{"compound": "Ni1 Ti3", "space_group": "P4/mmm", "method": "DFT (PBEsol)", "density [g/cm³]": 5.718, "mean distance to the nearest neighbour [Å]": 2.633, "lattice constant a [Å]": 2.960, "lattice constant c [Å]": 6.704, "mean distance from the Ti site to its first shell of neighbours [Å]": 2.811}
{"compound": "Ca1 Ga2 Pt4 Y1", "space_group": "P-6m2", "method": "DFT (r2SCAN)", "density [g/cm³]": 11.51, "mean distance to the nearest neighbour [Å]": 2.693, "lattice constant a [Å]": 4.340, "lattice constant c [Å]": 9.272, "mean distance from the Ga site to its 6 nearest neighbours [Å]": 2.608}